HSE06 on r2SCAN+rVV10 geometries run on 2L H-WTe₂ (parallel, AbA BcB), stacking notation starts at the bottom, capitals mark anions (remark: not checked against measurements) finished: energy splitting of the two highest occupied bands at K = 60 meV, V_top − V_bottom (mean electrostatic potential at each layer's atoms) = -47.3 mV
DD-PBE0 on HSE06 geometries run on α-Al2O3 (R-3c), Ca on Al's site next to a vacancy of O, charge 0, spin 1/2, about C1 symmetry, nucleus: Al with 5 O at 1.83 to 1.96 Å, with the most spin (remark: the isotropic part lacks core polarization) finished: ²⁷Al Fermi contact coupling A_iso = 240 MHz, ²⁷Al dipolar hyperfine coupling b (A∥ = a_iso + 2b) = 19.1 MHz
ωB97X-D3(BJ) run on reactant complex of the gas-phase ligand exchange Rh(C2H4)2(acac) + AlCl3 → Rh(C2H4)2Cl + Al(acac)Cl2, singlet; acac: acetylacetonate finished: Al–O distance (bond formed in the reaction) = 1.82 Å, Mayer bond order of the Al–O bond formed in the reaction = 0.65
ωB97M-V//ωB97X-D3(BJ) run on gas-phase dissociative electron attachment e⁻ + Co(CO)(NO)(NMe3) → Co(CO)(NO)⁻ + NMe3 (remark: not checked against measurements; spin-contaminated) finished: 0 K thermochemical threshold energy = -0.26 eV
r²SCAN run on orthorhombic titanium disilicide (Fddd), C54-type, b < a < c, compressive loading in the [100] direction, all other stress components zero finished: σ_true (compression positive) at compressive strain ε = 0.8% = 2.70 GPa, σ_true (compression positive) at compressive strain ε = 2% = 7.10 GPa, σ_true (compression positive) at compressive strain ε = 4% = 15.5 GPa, σ_true (compression positive) at compressive strain ε = 6% = 25.3 GPa, σ_true (compression positive) at compressive strain ε = 8% = 36.5 GPa, σ_true (compression positive) at compressive strain ε = 10% = 49.0 GPa
r²SCAN run on Pd-decorated Mo(110)–bcc Ta(110) coincidence interface, solute on the most open Mo site, 0.63 nm² per solute atom, 9:8 surface-cell match, 19.5° rotation, Ta strain 1.1% and 1.1% (remark: not checked against measurements; an idealized interface, with no sites tried inside the Ta; an atom of the conductor has entered the other material) finished: segregation energy relative to a substitutional site in bulk Mo (negative = favorable segregation) = -1.14 eV
r2SCAN+rVV10 run on hydroxylated α-cristobalite SiO₂(101) (single silanols, 4.9 OH/nm²), band of the Si-O stretch of OH bonded to Si (mixed with the motion of the slab's own bonds; the highest in wavenumber of 3 such; one mode per cell) at the reacting site after the step O-H* + SiPh(OMe)3 → O-SiPh(OMe)2* + MeOH, slab model with a cell area of 1.6 nm² (remark: the product may have lower forms) finished: avg. bond length (stretching bonds) = 1.607 Å, interatomic force constant along the bond axis, from the Cartesian Hessian = 29.6 eV/Å², contribution of the assigned motion to the band = 67 %
r2SCAN on r2SCAN+rVV10 geometries run on hydroxylated (0001) surface of wurtzite ZnO with 5.6 bridging OH groups per nm², surface Zn atom (bonded to 4 O; 1.3 Å below the adsorbate-free surface's top heavy atom; one of 2 alike) beside the adsorbed product of the step O-SnMe3* + H2O → O-SnMe2(OH)* + CH4 (earlier: SnMe4 binds at O-H and loses Me as CH4), θ = 0.92 nm⁻² (remark: the slab has an unscreened polarization field; the product may have lower forms) finished: Bader effective charge of zinc in the ground state = 1.28 e, Zn Bader charge (core-hole state, incl. hole charge) = 1.84 e, range (max − min) of Zn 2p3/2 shifts over like atoms in the initial-state approximation = 0.16 eV
HSE06 run on wurtzite ZnO:Ce with 2.08% cation-site substitution and 2.08% of cation sites vacant for charge compensation, zero pressure, one Zn₄₆CeO₄₈ SQS, single-domain state (remark: the same calculation in r2SCAN+rVV10 missed its lab check) finished: piezoelectric strain constant d33 = 9.6 pm/V, piezoelectric strain constant d31 = -4.5 pm/V, piezoelectric strain constant d15 = -9.5 pm/V, effective piezoelectric coefficient d33,f of a clamped film along c = 5.53 pm/V
r²SCAN run on ZrSiO4 (I41/amd), F on O's site next to a vacancy of Si, charge -3 (remark: such values missed their lab check, which had only other elements) finished: initial-state shift in Zr 3d core-electron binding energy (ΔCEBE) from its perfect-crystal value, for a single atom 2.4 Å from the defect center = -1.15 eV, initial-state shift in Zr 3d core-electron binding energy (ΔCEBE) from its perfect-crystal value, for a single atom 2.8 Å from the defect center = -0.70 eV, initial-state shift in Zr 3d core-electron binding energy (ΔCEBE) from its perfect-crystal value, for a single atom 3.3 Å from the defect center = -1.65 eV, initial-state Zr 3d core-level shift (CLS) in binding energy vs. pristine bulk, mean over 2 atoms 3.9 Å from the defect centre = -1.63 eV, initial-state shift in Zr 3d core-electron binding energy (ΔCEBE) from its perfect-crystal value, for a single atom 4.0 Å from the defect center = -1.40 eV
TASK run on interstitial O near the interface of amorphous HfO2 on amorphous InGaZnO4, 4.5 Å into the amorphous InGaZnO4 from interface 2, bonded to 2 O at charge +2, bonded to 1 In + 2 Zn at charge -2 (remark: one site in one model; a metastable level in HSE06; the glass itself may hold the carrier; its depth differs with its charge; the same calculation in HSE06 missed its lab check) finished: E(0/-1) − EV, with EV of amorphous InGaZnO₄ = 0.77 eV
r2SCAN ΔSCF on r2SCAN+rVV10 geometries run on hydroxylated monoclinic HfO2(-111), with 2.3 terminal OH, 2.3 bridging OH and 2.3 H2O per nm², surface Hf atom (bonded to 6 O, and to N of the adsorbate; 1.9 Å below the adsorbate-free surface's top heavy atom) beside the adsorbed product of the step O-H* + Sn(NMe2)4 → O-Sn(NMe2)3* + HNMe2, coverage 0.76 per nm² (remark: its lab check passed, but had no case like this; its calibration, in a metal, may not carry over; the product may have lower forms; less sure for a transition metal in a compound) finished: EB(Hf 4f7/2) (adsorbate-free surface E_vac = 0, calibrated to one experimental line) = 20.95 eV
r²SCAN run on O vacancy with 2 added F atoms near the amorphous Al₂O₃/bixbyite In₂O₃(001) interface, 0.0 Å inside the bixbyite In₂O₃ layer, measured from interface 1 (remark: one site in one model; not checked against measurements) finished: binding energy (positive if bound) relative to 2 separate atoms of interstitial F 7.2 Å into the bixbyite In2O3 (Fermi level at the VBM of bixbyite In2O3) = 5.82 eV
PBEsol run on bare ruthenium (0001) substrate, band of the bend of OH bonded to three Ru (mixed with the antisymmetric Ru-O stretch of OH bonded to three Ru; 2 modes per cell) at the reacting site after the step H2O → OH* + H* (H2O dissociates at a bond to H), slab model with a cell area of 1.0 nm² (remark: such values missed their lab check in r2SCAN+rVV10; the product may have lower forms) finished: harmonic freq. (intensity-weighted avg.) = 473 cm^-1
DD-PBE0 on HSE06 geometries run on diamond (carbon), substitutional Ni impurity (Ni_C), charge +1, spin 1/2, about C2v symmetry, nucleus: Ni with 4 C at 1.75 to 1.78 Å, part of the defect and with the most spin (remark: not checked against measurements) finished: ⁶¹Ni quadrupole coupling constant = -61.5 MHz
r2SCAN+rVV10 run on bare 2×2 adatom–rest-atom reconstructed (111) face of Si, S atom (bonded to H and C, and to Si of the surface) of intact adsorbed EtSH, θ = 0.65 nm⁻² (remark: the real surface's full reconstruction is left out; at best metastable, as a reacted form is lower) finished: d_S-H = 1.35 Å, d_S-C = 1.84 Å, interatomic distance of the S-Si bond (adsorbate to substrate) = 2.49 Å, perpendicular height above the outermost heavy atom of the adsorbate-free substrate = 2.5 Å
binary-encounter-Bethe (BEB) theory on G0W0 levels//ωB97X-D3(BJ) run on gaseous PtS2, name: platinum disulfide (remark: not checked against measurements; spin-contaminated) finished: σ_max (total electron-impact ionization) = 13.8 Å², electron energy at the ionization cross section maximum = 67 eV
DD-PBE0 on HSE06 geometries run on hexagonal gallium mononitride, Ga-site Cd complexed with Ga-site Si (Cd_Ga–Si_Ga), charge +1, spin 1/2, about C1 symmetry, nucleus: Cd with 4 N at 2.13 to 2.27 Å, part of the defect, 2.27 Å from the atom with the most spin finished: Voronoi atomic spin population ρ = 0.041 electrons
TASK on r2SCAN geometries run on P42/mnm SnO₂ containing 5.7×10²⁰ P atoms/cm³ in place of 2.08% of the Sn atoms, non-SOC calculation, ordered array of neutral impurities, host at its undoped r2SCAN lattice constants (remark: not checked against measurements) finished: εF − εc for the undoped host with a jellium background at matched electron concentration = 0.829 eV
rev-vdW-DF2 run on the reaction SiCl3I* → SiCl2I* + Cl* on Co/Si-terminated CoSi2(110) (remark: not checked against measurements) finished: ΔrE for separately adsorbed species = -1.26 eV
r²SCAN run on P-for-Ru substitution in amorphous Ru₃₇Ta₃₇N₂₆, site average (remark: not checked against measurements; a learned potential made the glass; only 2 sites gave a value) finished: energy of substitution with P and Ru chemical potentials taken from the bulk elements = -0.84 eV
PBE0-D3(BJ)//ωB97X-D3(BJ) run on gas-phase dissociative ionization e⁻ + AlMe2(iPr-amd) → AlMe(iPr-amd)⁺ + CH3 + 2 e⁻, iPr-amd: N,N'-diisopropylacetamidinato (remark: not checked against measurements) finished: 0 K thermochemical threshold energy = 8.36 eV
r²SCAN run on amorphous Ga-Zn-O with Ga:Zn = 1:1, O atom (bonded to 2 Ga and 1 Zn; 3.55 Å from the defect) at an O vacancy holding one H (charge -1; as H on metal; the missing O was bonded to 2 Ga and 1 Zn; nearest metals Ga at 1.9 Å, Zn at 2.1 Å, Ga at 2.6 Å, Zn at 3.0 Å and Zn at 3.1 Å) (remark: such values missed their lab check; a learned potential made the glass; metals trap two of the electrons) finished: ¹⁷O quadrupolar coupling constant C_Q = 5.13 MHz, EFG asymmetry parameter η = 0.57
r2SCAN+rVV10 run on Ge(100)-(2×1) with every dimer capped by one OH and one H, the OH groups aligned on one side of the row, C atom (in C2H5; bonded to 3 H and C) of reacted ZnEt2 (split into C2H6OZn (with OH from the slab, on O) and C2H5 (on Ge)), θ = 0.78 nm⁻² (remark: other products may be lower) finished: d_C-H = 1.09 Å, length of the C–C bond = 1.52 Å, perpendicular height above the outermost heavy atom of the adsorbate-free substrate = 1.3 Å
rev-vdW-DF2 run on Sc(Me-amd)3 adsorbed on Al/Sc-terminated Al3Sc(111) precovered with 15.3 Al per nm², 2.03 nm² cell, Me-amd: N,N'-dimethylacetamidinate (remark: the surface itself rearranges; the layer rearranges into a higher form than its reference, and a lower one may exist) finished: shortest interfacial Sc–Al bond, adsorbate Sc to surface Al = 3.19 Å, shortest interfacial N–Al bond, adsorbate N to surface Al = 1.96 Å, maximum Sc-N bond length within the adsorbate = 2.52 Å, maximum C-N bond length within the adsorbate = 1.47 Å, maximum Sc-C bond length within the adsorbate = 2.73 Å, longest C–C bond in the adsorbed species = 1.51 Å
r2SCAN+rVV10 run on tetragonal Hf₀.₅Zr₀.₅O₂:Sr,W (P42/nmc, 6.25% Sr and 6.25% W relative to all cations), unstressed, disorder represented by a single Hf₁₄Zr₁₄Sr₂W₂O₆₄ quasirandom cell (remark: the tetragonal cell is distorted, and is tetragonal only on average) finished: mean net Bader charge of Sr = 1.60 e, mean net Bader charge of Hf = 2.73 e, mean net Bader charge of Zr = 2.69 e, mean net Bader charge of W = 3.13 e, mean net Bader charge of O = -1.33 e
r2SCAN-D4/SMD//B3LYP-D4 with no outer waters run on the aqueous conversion of [Ga(C3H4N2)3(H2O)3]³⁺ (octahedral, singlet, ligand bound by 3 ring N, protonated at ring N ×3) to [Ga(C3H4N2)3(H2O)2]³⁺ (trigonal bipyramidal, singlet, ligand bound by 3 ring N, protonated at ring N ×3), balanced by liquid water; ligand, in any protonation state: imidazole (remark: not checked against measurements) finished: standard free energy change ΔG° at 25 °C = 17.7 kJ/mol
RPBE on rescaled rev-vdW-DF2 geometries run on a layer of atomic F on the Si-terminated TaSi2(10-12) surface, 4.9 F atoms/nm² (remark: the same calculation in rev-vdW-DF2 missed its lab check on pure metals) finished: mean adsorption energy per F atom, F taken from gaseous HF minus ½ H₂, negative if exothermic = -1.04 eV
r2SCAN+rVV10//rev-vdW-DF2 run on the reaction N2H4* → 2 NH2* on Rh(211) precovered with 1.7 (EtCp) per nm², 1.78 nm² cell (remark: not checked against measurements; the slab's lower magnetic state isn't used) finished: ΔrE for separately adsorbed species = -2.38 eV
PBEsol on r2SCAN geometries run on extra Pb atom in organosilicate glass (SiCOH) with CH₂ as a quarter of its bridges, total charge 0, sample mean over the set of cells (remark: not checked against measurements; the glass is a bond-switching model; a lower path may be missing) finished: migration barrier over 10 Å from the lowest-energy site = 1.77 eV
r2SCAN+rVV10 run on otherwise H-passivated Ge(001)-2×1 surface, reaction H* + Br* → HBr(g) (recombinative desorption) at the two atoms of one dimer (Ge-H and Sn-Br), 2.56 nm² simulation cell (remark: this method missed its lab check on barriers; no saddle was found) finished: activation barrier = 2.17 eV
transition-state theory on r2SCAN+rVV10 run on borosilicate glass (BSG) with 4 B atoms per 15 Si atoms (Si₃₀B₈O₇₂ cell), reaction B-O + HCl → B-Cl + H-O of one molecule with one B-O bond, attack on B in one BO3 unit, breaking a representative 1.37 Å bond to the O that bridges 1 B and 1 Si at 131° (remark: not checked against measurements; the glass is a bond-switching model; the highest of 2 saddles; no tunnelling or back reaction) finished: common logarithm of the preexponential factor A in s⁻¹ (T = 900 °C, zero-point contribution included) = 12.2